Calculated properties

With SCAN, we obtain for CsKPdSe₂ (Imm2, orthorhombic) (remark: doubtful: it includes the strain energy of another functional's geometry) an enthalpy of formation of -1.03 eV atom⁻¹. Calculations on Pt₂W₃ (P6₃/mmc, hexagonal) with vdW-DF-C09 (remark: doubtful: it includes the strain energy of another functional's geometry) yield an enthalpy of formation of 0.79 eV atom⁻¹. With MS-B86bl, we obtain for Ca₂H₂O₃ (P3̄m1, trigonal) (remark: doubtful: it includes the strain energy of another functional's geometry) an enthalpy of formation of -2.04 eV atom⁻¹. Calculations on C₂PbSi₇ (Cm, monoclinic) with DFT (LDA) (remark: doubtful: it includes the strain energy of another functional's geometry) yield an enthalpy of formation of 0.36 eV atom⁻¹. Calculations on Al₂TlZr (P4/mmm, tetragonal) with DFT (r2SCAN) yield an enthalpy of formation of -0.17 eV atom⁻¹. Calculations on AgCo₂Cu₄Ni (Pmm2, orthorhombic) with DFT-PBEsol yield an enthalpy of formation of 0.17 eV atom⁻¹. With DFT (r2SCAN), we obtain for Ge₂V (I4/mmm, tetragonal) an enthalpy of formation of -0.08 eV atom⁻¹. With MACE-MPA-0 (machine-learned potential), we obtain for ordered In₀.₅Ga₀.₅Te₀.₅S₂.₅ (P1, triclinic) an enthalpy of formation of -0.33 eV atom⁻¹.